Calculated properties

r²SCAN ΔSCF on r²SCAN+rVV10 geometries predicts that an O atom (bonded to C, and to Ta of the surface; O-C 1.20 Å, O-surface Ta 2.28 Å; one of 2 alike) of intact adsorbed W(CO)6 on adsorbate-free cubic-phase TaN(100) with structural distortion (coverage 0.65 per nm²) (remark: its lab check passed, but had no case like this; the thin slab distorts; the surface is metastable, as it has a lower form; a lower magnetic state wasn't used; the slab is probably too thin, so it may be 0.4 eV off) has a core-level O 1s binding energy (from the Fermi level, calibrated to one measured line) of 532.81 eV.

r²SCAN ΔSCF on r²SCAN+rVV10 geometries gives a C atom (in a molecule with no bond to the surface; bonded to H, 2 C and Ir; C-C 1.43 to 1.52 Å, C-Ir 2.12 Å; one of 4 alike) of intact adsorbed (1,5-cyclooctadiene)(ethylcyclopentadienyl)iridium on α-cristobalite SiO2(101) with 4.9 single silanols per nm² (coverage 0.61 per nm²) (remark: not checked against measurements) a core-level C 1s binding-energy shift (relative to C bonded to H, 2 C and Ir in gaseous Ir(EtCp)(cod), a mean over 4 such atoms) of 0.15 eV, an initial-state part of the C 1s shift (relative to C bonded to H, 2 C and Ir in gaseous Ir(EtCp)(cod), a mean over 4 such atoms) of 0.68 eV and a final-state (screening) part of the C 1s shift (relative to C bonded to H, 2 C and Ir in gaseous Ir(EtCp)(cod), a mean over 4 such atoms) of -0.53 eV.

HSE06 gives Sr on Zn's site in zinc-blende ZnSe (F-43m) (remark: not converged with the cell's size) a zero phonon line (electron capture at charge +1) of 2.23 eV, a relaxation energy (electron capture at charge +1) of 0.63 eV, a mean phonon energy (electron capture at charge +1) of 18 meV, a classical barrier to nonradiative capture (electron capture at charge +1) of 1.03 eV, an emission peak if radiative (electron capture at charge +1) of 1.60 eV and an emission width at 300 K (electron capture at charge +1) of 0.43 eV.

r²SCAN+rVV10//rev-vdW-DF2 predicts that MoF5 on Si-precovered Mo(110) (10.7 Si/nm²) (1.12 nm² cell) (remark: the same calculation in rev-vdW-DF2 missed its lab check on clean surfaces; a ligand has nearly left the adsorbed molecule) has an adsorption energy (negative if bound) of -3.18 eV.

r²SCAN+rVV10//rev-vdW-DF2 gives decomposition of adsorbed Ir(CH2CHCH)(CO)3 to adsorbed Ir(CO)3 and adsorbed CH2CHCH on the Ir(100) surface (remark: this method puts whole depositions too far uphill) a reaction energy (each species adsorbed separately) of -0.52 eV.

r²SCAN ΔSCF on r²SCAN+rVV10 geometries predicts that a surface W atom (bonded to 2 O and 10 W, and to Cl of the adsorbate; 1.1 Å below the adsorbate-free surface's top heavy atom) beside the adsorbed product of the step MoO2Cl2 → MoO2Cl* + Cl* on W(110), with half a layer of O in threefold hollows (2×1) (coverage 0.88 per nm²) (remark: its lab check passed, but had no case like this; the product may have lower forms) has a core-level W 4f7/2 binding energy (from the Fermi level, calibrated to one measured line) of 31.86 eV, a core-level W 4f7/2 binding-energy shift (relative to the substrate's own line) of 0.47 eV, an initial-state part of the W 4f7/2 shift (relative to the substrate's own line) of 0.57 eV and a final-state (screening) part of the W 4f7/2 shift (relative to the substrate's own line) of -0.10 eV.

r²SCAN with half a core hole gives an O atom (of a hydroxyl; neighbours Zn at 2.10 Å (which has 4 O), In at 2.16 Å (6 O), In at 2.25 Å (6 O); H at 0.989 Å; 0.99 Å from the defect) at interstitial H (charge +1; as a hydroxyl; nearest metals Zn at 2.4 Å, Zn at 2.5 Å, Ga at 2.6 Å, In at 2.7 Å and In at 2.8 Å) in a-InGaZnO (In:Ga:Zn = 4:2:3) (remark: such values missed their lab check; a learned potential made the glass) a shift of the onset of the O K-edge absorption (relative to the same atom without the defect) of 1.71 eV and a shift of the centroid of the O K-edge absorption (relative to the same atom without the defect) of 1.57 eV.

r²SCAN on HSE06 geometries predicts that a pair made of Mg at the Zr position and Ta at the Zr position in baddeleyite (zirconia) (charge -2, spin 1/2, about C1 symmetry, nucleus: Zr with 7 O at 2.07 to 2.26 Å, 3.47 Å from the atom with the most spin) (remark: not checked against measurements) has a quadrupole coupling eQVzz/h of ⁹¹Zr of -20.9 MHz.

r²SCAN gives Zn impurity in Ta4N5 (#87) (rich limits set by the pure elements or spontaneous vacancies, ignoring other compounds) (remark: not checked against measurements) an equilibrium activation energy of diffusion as an interstitial, from its most stable site (Ta-rich) of 5.24 eV and an equilibrium activation energy of diffusion as an interstitial, from its most stable site (N-rich) of 6.56 eV.

harmonic transition-state theory on optB88-vdW//rev-vdW-DF2 predicts that the loss of the CH3NC(CH3)NCH2 ligand from Ni(CH3NC(CH3)NCH2)* to give Ni* + CH3NC(CH3)NCH2* on the Al termination of Ni2Al3(10-11) (remark: the same calculation in rev-vdW-DF2 missed its lab check on barriers; the saddle has no imaginary mode on a rigid slab) has a log10 of the forward rate constant in s⁻¹ (200 °C) of 5.5, a log10 of the forward rate constant in s⁻¹ (300 °C) of 6.7 and a log10 of the forward rate constant in s⁻¹ (400 °C) of 7.6.

r²SCAN gives a Ga atom (bonded to 4 O; 3.69 Å from the defect) at an O vacancy with one H 3.8 Å away (charge -1; as H on metal; the missing O was bonded to 3 Ga; the metals nearest to the vacant site are Ga at 1.4 Å, In at 2.1 Å, Zn at 2.4 Å, Ga at 3.3 Å and Ga at 3.4 Å) in a-InGaZnO (In:Ga:Zn = 1:3:2) (remark: such values missed their lab check; a learned potential made the glass; metals trap two of the electrons, and in HSE06 such forms are almost never as stable as charge +1; the sign means little, as η is near 1) a quadrupole coupling C_Q of ⁷¹Ga of -9.8 MHz and a field-gradient asymmetry η of 0.92.

r²SCAN on r²SCAN+rVV10 geometries gives the adsorbed product of the step SiHMe3 → SiMe3* + H* on adsorbate-free Ta(110) (coverage 0.81 per nm²) (remark: the product may have lower forms) a work function with the adsorbate of 4.09 eV.

r²SCAN on HSE06 geometries gives Mn at the Hf position in ordered Hf0.5Zr0.5O2 (#7) (polar orthorhombic phase, Hf and Zr in alternate (001) planes, charge -2, spin 5/2, about C1 symmetry, nucleus: O with 2 Zr at 2.07 to 2.20 Å, 1 Hf at 2.15 Å and 1 Mn at 2.34 Å, 2.34 Å from the atom with the most spin) a quadrupole coupling eQVzz/h of ¹⁷O of -1.57 MHz and a net spin on the atom (in its Voronoi cell) of 0.037 electrons.

HSE06 on r²SCAN geometries gives ZnO (hexagonal, P63mc) with 2.78% Mn occupancy on the Zn site (1.2×10²¹ cm⁻³) (periodic array of neutral dopants, at the undoped r2SCAN lattice, no spin-orbit coupling) (remark: not checked against measurements; the valence band edge is ill-defined) a calculated mean energy of the majority-spin Mn d level in the gap (above the valence band edge) of 0.56 eV, a calculated bottom of the majority-spin Mn d level in the gap (above the valence band edge) of 0.45 eV, a calculated top of the majority-spin Mn d level in the gap (above the valence band edge) of 0.67 eV, a filling of the majority-spin Mn d level in the gap of 100 % and a share on Mn of the majority-spin Mn d level in the gap of 57 %.

rev-vdW-DF2 predicts that an ordered monolayer of the phosphonic acid C8H19O3P (R-PO(OH)2 → RPO3H* + ½ H2, R = octyl) on bare TiC(100) (3.06 molecules per nm², 2 per cell) (remark: not checked against measurements) has a reaction energy per molecule (from the uncoated surface and the gas, negative if favourable) of -2.23 eV, a reaction energy per area (from the uncoated surface and the gas, negative if favourable) of -6.8 eV/nm² and a work function of the uncoated surface of 4.69 eV.

r²SCAN+rVV10 gives the reaction Ga-O + H2 → Ga-H + H-O of one molecule with one Ga-O bond in Ga2O3 (amorphous) (at one 1.84 Å bond picked as typical, with the attacked Ga bonded to 5 O, and the leaving O to 3 Ga at angles of 99° and 129° to the bond, in the product) (remark: a learned potential made the glass; reducing the cations instead may be far more favourable; the attacked bond doesn't fully break) a distance from the attacked Ga to the leaving O of 2.07 Å, a distance from the attacked Ga to the molecule's attacking H of 1.70 Å, a distance from the molecule's attacking H to the transferred H of 3.12 Å and a distance from the leaving O to the transferred H of 0.98 Å.

r²SCAN+rVV10//rev-vdW-DF2 predicts that the reaction Cu(hfac)2(g) + N2H4(g) → Cu(s) + 2 Hhfac(g) + NHNH(g) (Hhfac: hexafluoroacetylacetone (enol), hfac: hexafluoroacetylacetonate) (remark: this method missed its lab check, putting depositions too far uphill) has an electronic reaction energy of 0.74 eV, a reaction free energy with each gas at 1 bar (200 °C) of -0.29 eV, a reaction free energy with each gas at 1 bar (300 °C) of -0.48 eV and a reaction free energy with each gas at 1 bar (400 °C) of -0.66 eV.

HSE06 on r²SCAN geometries predicts that an In atom (bonded to 5 O; 3.70 Å from the defect) at interstitial H (charge +1; as a hydroxyl; nearest metals In at 2.5 Å, In at 2.6 Å, In at 2.6 Å, In at 3.0 Å and In at 3.4 Å) in a-In2O3 (remark: such values missed their lab check, which had only other elements; a learned potential made the glass) has a quadrupole coupling C_Q of ¹¹⁵In of 156 MHz.

PBEsol ΔSCF on r²SCAN+rVV10 geometries predicts that a surface Sn atom (bonded to 5 O, and to F of the adsorbate; 1.4 Å below the adsorbate-free surface's top heavy atom) beside reacted MoF6 (split into F5Mo (on O and Sn) and F (on Sn)) on pristine rutile SnO2(110) (coverage 0.78 per nm²) (remark: its lab check passed, but had no case like this; its calibration, in a metal, may not carry over; other products may be lower) has a core-level Sn 3d5/2 binding energy (from the vacuum level of the adsorbate-free surface, calibrated to one measured line) of 492.67 eV.

PW6B95-D3(BJ)//ωB97X-D3(BJ) predicts that the exchange reaction Rh(C2H5)Cl2(g) + Zn(C2H5)2(g) → Rh(C2H5)2Cl(g) + Zn(C2H5)Cl(g) (remark: not checked against measurements; a ground state's spin is unsure) has a reaction enthalpy at 298 K of -138.6 kJ/mol.

r²SCAN gives polar orthorhombic (Pca21) HfO2 with Mg on 6.25% of the cation sites and Mo on 6.25% of the cation sites (stress-free, one quasi-random Hf28Mg2Mo2O64 cell, uniform polarization reversal with the polar and spacer layers swapping roles) (remark: the same calculation in r2SCAN+rVV10 missed its lab check; another path to the same state is lower; real films switch at far lower fields) an intrinsic coercive field from the path's steepest slope (forward) of 20.9 MV/cm and an intrinsic coercive field from the path's steepest slope (backward) of 16.1 MV/cm.

RPBE//rev-vdW-DF2 gives the reaction CoO(EtCp)* → CoO* + (EtCp)* on Co(0001) (remark: this method puts whole depositions too far uphill) a reaction energy (each species adsorbed separately) of 1.07 eV.

HSE06 on r²SCAN geometries gives an O atom (neighbours Ga at 1.88 Å (which has 4 O), Ga at 1.92 Å (3 O), Ga at 2.01 Å (5 O); 2.69 Å from the defect) at an O vacancy holding one H (charge -1; as H on metal; the missing O was bonded to 2 In and 1 Ga; nearest metals In at 1.9 Å, In at 1.9 Å, Ga at 1.9 Å, In at 3.3 Å and Ga at 3.5 Å) in amorphous ternary oxide containing indium and gallium in a mole ratio of 1 to 2 (remark: such values missed their lab check; a learned potential made the glass; metals trap two of the electrons, and in HSE06 such forms are almost never as stable as charge +1) a quadrupole coupling C_Q of ¹⁷O of 2.98 MHz and a field-gradient asymmetry η of 0.23.

r²SCAN gives an O atom (bonded to 1 In and 3 Zn at 1.95 to 2.14 Å) in amorphous ternary oxide containing indium and zinc in a mole ratio of 1 to 1 (defect-free, quenched sample 6) (remark: such values missed their lab check; a learned potential made the glass) a quadrupole coupling C_Q of ¹⁷O of 1.50 MHz and a field-gradient asymmetry η of 0.77.